DFT results

Within DFT-r2SCAN, the (100) facet of Fe₃Pt [No. 139] (film 9.1 angstroms in thickness) is found to have a net magnetization of 2.39 μ_B/atom.
BiSb₃Te₆ [No. 44] was studied in AM05, where its mean density of states in a window of roughly ±0.2 eV centred on EF equals 0.655 states/eV per atom.
Ti₂Pd₂In [No. 127] was studied in DFT-PBEsol, where its c33 equals 169.0 GPa, its c44 equals 59.65 GPa, its VRH Poisson's ratio equals 0.352, its vL (polycrystal) equals 5.018 km/s, its S-wave velocity of the polycrystalline material equals 2.397 km/s and its ΘD (elastic) equals 314.8 K.
Within HSE12s, a Ga dopant on an In site (Ga_In) in Ba₄ZnIn₂ [No. 139] (substitution level 1/8) is found to have a mean density of states in a window of roughly ±0.4 eV centred on EF of 0.845 states/eV per atom.
Bi substituting for Pd in PdSnF6 [P-31c] (1 in 6) was studied in DFT-r2SCAN, where its length of lattice vector a equals 5.204 Å, its length of lattice vector c equals 9.945 Å, its average of the 6 shortest interatomic distances from the doping site equals 2.272 Å and its ΔV_atom/V_atom equals 4.839 %.
Within TASK, Au substituting for Si in 2H-SiC [P63mc] (6.25% Au) is found to have a total spin magnetic moment of the cell of 3 μB and a largest atomic spin magnetic moment of 0.569 μB.
A Ti dopant on a Sc site (Ti_Sc) (11-fold site) in Sc₄Pt₂Zn [No. 166] (substitution level 1/16) was studied in r2SCAN+SOC, where its substitution energy E_sub equals 0.97 eV.
The (100) facet of CuCd₂InS₄ [No. 121] (film 14.1 angstroms in thickness) was studied in PBEsol+D3 (remark: doubtful: it includes the strain energy of another functional's geometry), where its specific surface energy equals 1.22 J m⁻².
VIr₇ [No. 225] was studied in OFR2, where its mean density of states in a window of roughly ±0.4 eV centred on EF equals 0.803 states/eV per atom.
Within DFT-PBEsol, a neutral Zn-on-Bi antisite (Zn_Bi) in CuZnBi [No. 216] (24-site supercell) is found to have a mean density of states in a window of roughly ±0.4 eV centred on EF of 0.343 states/eV per atom.
Within PET-OMat-S (machine-learned potential), Zn substituting for B in cubic BAs [F-43m] (1 in 16) is found to have a substitution energy E_sub of 1.08 eV.
The (0001) facet of Au₂Ga₂Sn [No. 194] (film 19.1 angstroms in thickness) was studied in HISS (remark: doubtful), where its mean density of states in a window of roughly ±0.2 eV centred on EF equals 0.276 states/eV per atom.
Within r2SCAN+SOC, MoPd5CuAg [Fmm2] is found to have a mean density of states in a window of roughly ±0.4 eV centred on EF of 0.707 states/eV per atom.
Within r2SCAN+D3(BJ), the (010) facet of Rb₂TiF₅ [No. 71] (film 12.6 angstroms in thickness) is found to have a net magnetization of 0.12 μ_B/atom.
Within DFT-HSE06, LiZn₂GaSe₄ [No. 121] is found to have an E_form of -0.96 eV atom⁻¹.
Sc₃PtGa₅ [No. 189] was studied in DFT-HSE06 (remark: doubtful: it includes the strain energy of another functional's geometry), where its E_form equals -0.91 eV atom⁻¹.
Within DFT-HSE06, a neutral In vacancy in Y2InSn2 [P4/mbm] (30-atom cell, from the pure elements) (remark: doubtful: it includes the strain energy of another functional's geometry) is found to have a formation energy of 0.34 eV.
Within HSE03, the (10-10) facet of Au₂Cu₃In [No. 189] (film 17.0 angstroms in thickness) is found to have a work function φ of 4.71 eV.
Within DFT-PBEsol, a Co dopant on an Ir site (Co_Ir) in IrSn₂ [No. 225] (substitution level 1/8) is found to have a mean density of states in a window of roughly ±0.4 eV centred on EF of 0.466 states/eV per atom.
A neutral Pt vacancy in Ca3Pt2Rh2Ge4 [Immm] (33-atom cell, from the pure elements) was studied in WC (remark: doubtful: it includes the strain energy of another functional's geometry), where its formation energy equals 1.77 eV.
Within DFT-r2SCAN, a neutral vanadium-on-Ti antisite (12-fold site) in TiVCSi [No. 25] (32-site supercell) is found to have a largest displacement magnitude among host-lattice atoms of 0.091 Å.
Within DFT-PBEsol, a Hg dopant on an Au site (Hg_Au) in AuAgF₆ [No. 148] (substitution level 1/4) is found to have a theoretical electronic gap between occupied and empty levels of 0.000 eV.
Within DFT-PBEsol, the (100) facet of Ni₃GeSi₂ [No. 11] (film 11.4 angstroms in thickness) is found to have a specific surface energy of 1.70 J m⁻².
Within DFT-HSE06, Lu substituting for Y in Y2CoS2Te2O14 [P-1] (1 in 4) is found to have a theoretical largest energy gap near the Fermi level of 4.706 eV, a theoretical electronic gap between occupied and empty levels of 4.706 eV, a total spin magnetic moment of the cell of 6 μB and a largest atomic spin magnetic moment of 2.695 μB.